Simulation summary

Ta5Nb2MoC8 in C2/m, no. 12, vanadium at the niobium position, 1 in 4 by HSE06 (remark: doubtful: it includes the strain energy of another functional's geometry) -> substitution energy 0.58 eV
La2PdAu3Ge4 in P4mm, Pt substituting for Au (5-fold site), 1 in 12 by BEEF-vdW (remark: doubtful: it includes the strain energy of another functional's geometry) -> substitution energy -1.15 eV
cadmium diphosphide in Pna21, no. 33, aluminum at the cadmium position, 1 in 8 by HSE06 (remark: doubtful: it includes the strain energy of another functional's geometry) -> substitution energy 0.64 eV
Hf2TiNbSi8 in Pm, no. 6, tantalum at the hafnium position (site 1 of 2), 1 in 4 by PBEsol -> substitution energy 0.89 eV